First-principles data

Compound	System	Theory	Remark	Transition-state energy relative to the adsorbed reactant [eV]	Reverse activation barrier from the separately adsorbed products [eV]	Transition-state energy relative to the gas-phase reactant [eV]	Change in transition-state energy from the clean surface, with both energies relative to the gas [eV]
breakup of surface-bound CH3OH into adsorbed CH3 and OH fragments on the (111) face of iridium already carrying 2.9 PF3 per square nanometer	in-plane cell area 1.03 nm²	rev-vdW-DF2	this method missed its lab check on clean surfaces' barriers	1.95	1.97	1.20	-0.25